First-principles data

compound & case & theory & remark & result \\
\hline
β-Si$_{3}$N$_{4}$(0001) surface with 6.0 NH$_{2}$ and 6.0 NH groups per nm² & F atom (in F4H2NW; bonded to W) of the adsorbed product of the step N-WF5* + NH3 → N-WF4(NH2)* + HF (earlier: WF6 binds at N-H and loses F as HF), coverage = 0.67/nm2 & HSE06 ΔSCF on r²SCAN+rVV10 geometries & its lab check passed, but had no case like this; the product may have lower forms & E$_{B}$(F 1s) (adsorbate-free surface E$_{vac}$ = 0, calibrated to one experimental line) 687.31 eV \\
pristine RuAl(110) & F atom (bonded to Al and Ru of the surface) of adsorbed atomic F, coverage = 1.00/nm2 & r²SCAN ΔSCF on r²SCAN+rVV10 geometries & its lab check passed, but had no case like this & binding energy E$_{b}$ of the fluorine 1s level with respect to the Fermi energy after calibration to one experimental line 684.24 eV \\
clean NiSi(010) surface (indexed in Pnma with b as the shortest axis) & F atom (bonded to Si of the surface) of reacted WF6 (split into F5W (on Si) and F (on Si)), coverage = 0.89/nm2 & r²SCAN ΔSCF on r²SCAN+rVV10 geometries & its lab check passed, but had no case like this; the thin slab distorts; the surface is metastable, as it has a lower form; other products may be lower & binding energy E$_{b}$ of the fluorine 1s level with respect to the Fermi energy after calibration to one experimental line 684.99 eV \\
bare, unpassivated (0001) surface of the α polymorph of Al$_{2}$O$_{3}$ & F atom (in F4Mo; bonded to Mo; one of 3 alike) of reacted MoF6 (split into F4Mo (on Al and O) and 2 × F (on Al)), coverage = 0.73/nm2 & r²SCAN ΔSCF on r²SCAN+rVV10 geometries & its lab check passed, but had no case like this; other products may be lower; less sure, as electrons probably drifted into a level that the hole pulls down & E$_{B}$(F 1s) (adsorbate-free surface E$_{vac}$ = 0, calibrated to one experimental line) 690.06 eV \\
Si(100)-(2×1), with one F on each dimer atom & surface F atom (bonded to Al of the adsorbate; 1.0 Å below the adsorbate-free surface's top heavy atom) beside reacted AlMe3 (split into C2H6AlF (with F from the slab, on F) and CH3 (on Si)), coverage 0.85 per nm² & PBEsol ΔSCF on r²SCAN+rVV10 geometries & its lab check passed, but had no case like this; other products may be lower & E$_{B}$(F 1s) (adsorbate-free surface E$_{vac}$ = 0, calibrated to one experimental line) 690.58 eV \\
bare Ir(111) & F atom (bonded to C; one of 3 alike) of intact adsorbed CF3, coverage 0.98 per nm² & PBEsol ΔSCF on r²SCAN+rVV10 geometries & its lab check passed, but had no case like this & binding energy E$_{b}$ of the fluorine 1s level with respect to the Fermi energy after calibration to one experimental line 685.57 eV \\
clean Cu(111) & F atom (bonded to C) of intact adsorbed CF, coverage = 1.14/nm2 & r²SCAN ΔSCF on r²SCAN+rVV10 geometries & its lab check passed, but had no case like this & binding energy E$_{b}$ of the fluorine 1s level with respect to the Fermi energy after calibration to one experimental line 685.89 eV \\
alpha-quartz SiO$_{2}$(0001) bearing 9.7 geminal silanol groups per square nanometer & F atom (bonded to B; one of 3 alike) of intact adsorbed BF3, coverage = 0.70/nm2 & PBEsol ΔSCF on r²SCAN+rVV10 geometries & its lab check passed, but had no case like this & E$_{B}$(F 1s) (adsorbate-free surface E$_{vac}$ = 0, calibrated to one experimental line) 691.85 eV \\
clean W(110) & F atom (bonded to 2 W of the surface) of reacted SF6 (split into FS (on W) and 5 × F (on W)), coverage = 0.88/nm2 & PBEsol ΔSCF on r²SCAN+rVV10 geometries & its lab check passed, but had no case like this; other products may be lower & binding energy E$_{b}$ of the fluorine 1s level with respect to the Fermi energy after calibration to one experimental line 684.56 eV \\
TiN(111), with a full layer of O in the places of the next N, and H on one O in three & F atom (in HF, which has no bond to the surface; bonded to H; donating an H bond to O) of reacted ClF3 (split into Cl (on Ti), 2 × F (on Ti) and HF (with H from the slab, with no bond to the surface)), coverage 1.08 per nm² & PBEsol ΔSCF on r²SCAN+rVV10 geometries & its lab check passed, but had no case like this; an idealized termination; other products may be lower & binding energy E$_{b}$ of the fluorine 1s level with respect to the Fermi energy after calibration to one experimental line 685.43 eV \\
Ru(0001)-(1×1)-H with H in all fcc hollows & F atom (bonded to Ru of the surface; F-surface Ru 2.01 Å) of reacted ClF3 (split into ClF2 (on Ru) and F (on Ru)), coverage = 0.99/nm2 & RPBE ΔSCF on r²SCAN+rVV10 geometries & its lab check passed, but had no case like this; other products may be lower & binding energy E$_{b}$ of the fluorine 1s level with respect to the Fermi energy after calibration to one experimental line 681.97 eV \\
fluorinated monoclinic HfO2(-111), with 18.3 F per nm² & surface F atom (bonded to 2 Hf; 0.3 Å below the adsorbate-free surface's top heavy atom; one of 2 alike) beside intact adsorbed acetylacetone (enol), coverage 0.76 per nm² & PBEsol ΔSCF on r²SCAN+rVV10 geometries & its lab check passed, but had no case like this; the surface is metastable, as it has a lower form; a bond of the surface opens & E$_{B}$(F 1s) (adsorbate-free surface E$_{vac}$ = 0, calibrated to one experimental line) 691.95 eV \\
(110) surface of molybdenum with a 2×1 superstructure of oxygen in threefold hollows at half-monolayer coverage & F atom (in F5W; bonded to W; one of 3 alike) of the adsorbed product of the step WF6 → WF5* + F*, coverage = 0.89/nm2 & r²SCAN ΔSCF on r²SCAN+rVV10 geometries & its lab check passed, but had no case like this; the product may have lower forms & binding energy E$_{b}$ of the fluorine 1s level with respect to the Fermi energy after calibration to one experimental line 684.06 eV \\
a-InGaZnO$_{4}$ functionalized with OH at 6.9 groups/nm² & F atom (bonded to Si, and to In of the surface) of intact adsorbed SiF4, coverage = 0.86/nm2 & PBEsol ΔSCF on r²SCAN+rVV10 geometries & its lab check passed, but had no case like this; one small patch, and a learned potential made the glass; the surface is metastable, as it has a lower form; a bond of the surface opens & E$_{B}$(F 1s) (adsorbate-free surface E$_{vac}$ = 0, calibrated to one experimental line) 690.25 eV \\
fluorinated wurtzite ZnO(10-10), with 11.9 F per nm² & surface F atom (bonded to 2 Zn, and to Mo of the adsorbate; 0.1 Å below the adsorbate-free surface's top heavy atom) beside reacted MoO2Cl2 (split into ClMoO2 (on F, O and Zn) and Cl (on Zn)), coverage = 0.75/nm2 & PBEsol ΔSCF on r²SCAN+rVV10 geometries & its lab check passed, but had no case like this; the surface is metastable, as it has a lower form; other products may be lower & E$_{B}$(F 1s) (adsorbate-free surface E$_{vac}$ = 0, calibrated to one experimental line) 691.37 eV \\
clean C54-TiSi$_{2}$(001) slab & F atom (bonded to Ti of the surface; one of 3 alike) of reacted hexafluorobutadiene (split into C4F3 (on Si and Ti) and 3 × F (on Ti)), coverage = 0.64/nm2 & PBEsol ΔSCF on r²SCAN+rVV10 geometries & its lab check passed, but had no case like this; the thin slab distorts; the surface is metastable, as it has a lower form; other products may be lower & binding energy E$_{b}$ of the fluorine 1s level with respect to the Fermi energy after calibration to one experimental line 683.62 eV \\